## Sn4PtS10 (C2/m), sheet, 1 layer
rev-vdW-DF2 results
energy of cleavage: 0.29 J/m2

## Sc2CF2 (R-3m, no. 166), free-standing 2D crystal, 1 ML
HSE06+D3 results
energy of cleavage: 0.26 J/m2

## TiPtSe4 (C2/m, no. 12), free-standing 2D crystal, 2 ML
rVV10 results
energy of cleavage: 0.50 J/m2

## MgV2O2F8 (C2/m, no. 12), free-standing 2D crystal, 3 ML
MACE-MPA-0+D3(BJ) (machine-learned potential) results
energy of cleavage: -0.11 J/m2

## W2S3Se (Pc, no. 7), free-standing 2D crystal, 1 ML
rVV10 results
energy of cleavage: 0.46 J/m2

## Hf2SnSe5Te (Cm, no. 8), free-standing 2D crystal, 1 ML
r²SCAN+D3(BJ) results
energy of cleavage: 0.30 J/m2

## PtVMoSe6 (Cm), sheet, 1 layer
rVV10 results
energy of cleavage: 0.58 J/m2

## Li2PdBr6 (P-31m, no. 162), free-standing 2D crystal, 3 ML
vdW-DF2 results
energy of cleavage: 0.21 J/m2